First-principles data

With r²SCAN, we obtain for a (0001) slab of Sn3ZnCa2 [P63/mmc] an E_surf of 0.74 J/m2. With r2SCAN+rVV10, we obtain for a (230) slab of wurtz-stannite CdAg2GeS4 (remark: perhaps lowered by a distortion) an E_surf of 0.43 J/m2. Calculations on a (310) slab of Bi2Se3O10 [C2/c] with r²SCAN yield an E_surf of 0.28 J/m2. With r2SCAN+rVV10, we obtain for the (001) surface of BaSn3S4 [P21/m] an E_surf of 0.41 J/m2. Calculations on a (011) slab of CrVO4-type VInO4 with r²SCAN yield an E_surf of 0.72 J/m2. Calculations on a (101) slab of RuThSi3 [I4mm] with r²SCAN yield an E_surf of 1.70 J/m2. Calculations on a (1-10) slab of SrBa3Sb2O9 [P-1] with r²SCAN yield an E_surf of 0.99 J/m2. Calculations on a (010) slab of CuGeAsSe [Pca21] with r²SCAN yield an E_surf of 0.28 J/m2. Calculations on the (110) surface of CaTh3N4 [Pm-3m] with r²SCAN yield an E_surf of 1.43 J/m2. Calculations on a (130) slab of Al2InN3 [Cmc21] with r²SCAN yield an E_surf of 1.85 J/m2. Calculations on a (011) slab of In4Nd3Li2 [Amm2] with r²SCAN yield an E_surf of 0.91 J/m2. Calculations on a (121) slab of perovskite VYO3 [Pnma] with r²SCAN yield an E_surf of 1.46 J/m2. With r²SCAN, we obtain for a (0001) slab of Ta2HfB6 [P6/mmm] an E_surf of 2.92 J/m2. Calculations on a (100) slab of IrZr3 [I-42m] with r²SCAN yield an E_surf of 1.84 J/m2. With r²SCAN, we obtain for the (11-2) surface of Fe13Ge2 [C2/m] an E_surf of 2.40 J/m2. With r²SCAN, we obtain for the (40-1) surface of RbLiZn3O4 [Cm] (remark: may be polar) an E_surf of 0.64 J/m2. Calculations on a (010) slab of monoclinic NbInO4 with r²SCAN yield an E_surf of 0.90 J/m2. Calculations on a (001) slab of NaRbS [P4/nmm] with r²SCAN yield an E_surf of 0.20 J/m2. Calculations on a (001) slab of Zn2CdMgTe4 [I-42m] with r2SCAN+rVV10 yield an E_surf of 0.48 J/m2. With r²SCAN, we obtain for a (20-23) slab of SnCu2Th [P63/mmc] an E_surf of 1.41 J/m2. Calculations on a (010) slab of Rh5Ca2B4 [Fmmm] with r²SCAN yield an E_surf of 1.63 J/m2. With r²SCAN, we obtain for a (0001) slab of IrRbS2 [R-3m] an E_surf of 0.52 J/m2. With r²SCAN, we obtain for the (213) surface of Fe2TcGa [I4/mmm] an E_surf of 1.93 J/m2. Calculations on a (0001) slab of Cu3K3As2 [R-3m] with r2SCAN+rVV10 (remark: may be polar) yield an E_surf of 0.53 J/m2.